Computed values

Task: estimate the PBEsol on HSE06 geometries result for an oxygen–silicon defect pair (O(i)–Si(N)) in β-Si3N4 (charge 0, spin 1/2, on the N site with 3 Si at a mean 1.74 Å, about C1 symmetry, nucleus: N with 3 Si at 1.69 to 1.75 Å, 2.9 Å from the atom with the most spin) (remark: this charge is never the stable one).
Answer: isotropic ¹⁴N hyperfine coupling a 9.56 MHz, axial ¹⁴N hyperfine coupling b (A∥ = a + 2b) 2.13 MHz, quadrupole coupling eQVzz/h of ¹⁴N -1.62 MHz and net spin on the atom (in its Voronoi cell) 0.049 electrons